Calculated properties

Within RPBE//r2SCAN+rVV10, the reaction HfBr* + 3 Cl* → Hf vacancy + HfCl3Br(g) at a top Hf atom (originally bonded to 4 O and 3 Cl) on chlorinated monoclinic HfO$_2$($\bar{1}$11) surface at a Cl coverage of 9.2 nm⁻² (1.31 nm² surface cell) (remark: not checked against measurements; includes the strain of a crowded layer; may include a rearrangement of the surface) is found to have an etch product desorption energy of -0.64 eV.
The reaction Rh(hfac)2* → Rh(hfac)2(g) at the added Rh atom (originally bonded to 3 Rh) on Rh(111) with an adatom (1.55 nm² cell) was studied in rev-vdW-DF2//r2SCAN+rVV10 (remark: not checked against measurements; crowded by its periodic images; its electronic state is in doubt; r2SCAN+rVV10's magnetism here may be an artefact), where its etch product desorption energy equals 4.01 eV.
Within ωB97M-V//r2SCAN+rVV10, the reaction HfCl2* + 2 F* → Hf vacancy + HfF2Cl2(g) at a top Hf atom (originally bonded to 6 F) on (100) surface of HfF$_4$ (1.52 nm² surface cell) (remark: not checked against measurements; a state may be metastable) is found to have an etch product desorption energy of 3.52 eV.
The reaction Ni(tfac)* + Cl* → Ni vacancy + NiCl(tfac)(g) (tfac = trifluoroacetylacetonate) at a top Ni atom (originally bonded to 5 Cl) on (10$\bar{1}$4) surface of NiCl$_2$ (1.44 nm² surface cell) was studied in rev-vdW-DF2//r2SCAN+rVV10 (remark: not checked against measurements), where its etch product desorption energy equals 2.33 eV.
The reaction AlCl3(CO)2* + 3 H* (on O) → Al vacancy holding 3 H + AlCl3(CO)2(g) at a top Al atom (originally bonded to 3 O) on pristine amorphous Al$_2$O$_3$ surface (1.11 nm² surface cell) was studied in RPBE//r2SCAN+rVV10 (remark: not checked against measurements; a state may be metastable; one patch of a glass that a learned potential made), where its etch product desorption energy equals 0.85 eV.
The reaction Ga(Me2amd)3* + 3 H* (on O) → Ga vacancy holding 3 H + Ga(Me2amd)3(g) (Me2amd = N,N'-dimethylacetamidinate) at a top Ga atom (originally bonded to 3 O) on adsorbate-free β-Ga$_2$O$_3$(010) (1.37 nm² surface cell) was studied in rev-vdW-DF2//r2SCAN+rVV10 (remark: not checked against measurements; a state may be metastable; crowded by its periodic images; the surface is metastable, as it has a lower form), where its etch product desorption energy equals 4.34 eV.
Within HSE06-D3(BJ)//r2SCAN+rVV10, the reaction Ca(acac)* + F* → Ca vacancy + CaF(acac)(g) at a top Ca atom (originally bonded to 7 F) on (111) surface of CaF$_2$ (1.52 nm² surface cell) (remark: not checked against measurements) is found to have an etch product desorption energy of 5.45 eV.
Within RPBE//r2SCAN+rVV10, the reaction CoCl2(PMe3)2* → CoCl2(PMe3)2(g) at the added Co atom (originally bonded to 3 Co) on Co(0001) with an adatom (1.31 nm² surface cell) (remark: not checked against measurements; a ligand lies nearer to the terrace than to the adatom; a state may be metastable; another spin state is close in energy) is found to have an etch product desorption energy of 0.45 eV.
Within RPBE//r2SCAN+rVV10, the reaction Al(CH3)3* → Al vacancy + Al(CH3)3(g) at a top Al atom (originally bonded to 5 F) on α-phase AlF$_3$(11$\bar{2}$0) (1.39 nm² surface cell) (remark: not checked against measurements; a state may be metastable; includes a rearrangement of the surface) is found to have an etch product desorption energy of 0.16 eV.
The reaction Ga(py)2* + 3 F* → Ga vacancy + GaF3(py)2(g) (py = pyridine) at a top Ga atom (originally bonded to 5 F) on GaF$_3$(01$\bar{1}$2) surface at its five-coordinated site (2.01 nm² surface cell) was studied in RPBE//r2SCAN+rVV10 (remark: not checked against measurements; a state may be metastable), where its etch product desorption energy equals 0.90 eV.
Within r2SCAN+rVV10, the reaction Mg(PMe3)* + 2 F* → Mg vacancy + MgF2(PMe3)(g) at a top Mg atom (originally bonded to 5 F) on MgF2(110) (1.58 nm² cell) (remark: not checked against measurements) is found to have an etch product desorption energy of 6.50 eV.
The reaction ZrI4* → Zr vacancy + ZrI4(g) at a top Zr atom (originally bonded to already come out onto the surface, 6.4 Å from its site, and has 6 F) on surface-fluorinated monoclinic ZrO$_2$($\bar{1}$11) (F coverage: 18.0 atoms/nm²) (rebuilt surface geometry, in-plane cell area 1.33 nm²) was studied in ωB97M-V//r2SCAN+rVV10 (remark: not checked against measurements; a state may be metastable; includes a rearrangement of the surface; the surface has many rebuilt forms, and lower ones may exist; the surface is metastable, as it has a lower form), where its etch product desorption energy equals 2.27 eV.